First-principles data

[HSE06 + transition-state theory with r2SCAN prefactors] O vacancy decorated with two H atoms in amorphous InGaZnO4 quenched at 3 K/ps, mean value over the sites (remark: a learned potential made the glass; not checked against measurements; only 4 of 8 sites gave a value; in r2SCAN it would probably ionise first at some sites): log10 rate constant (s⁻¹) for the lowest-barrier conversion of two metal-bound H into one metal-bound H and a hydroxyl, q = 0, T = 100 °C = -3.3, log10 rate constant (s⁻¹) for the lowest-barrier conversion of two metal-bound H into one metal-bound H and a hydroxyl, q = 0, T = 250 °C = 1.4, log10 rate constant (s⁻¹) for the lowest-barrier conversion of two metal-bound H into one metal-bound H and a hydroxyl, q = 0, T = 400 °C = 4.0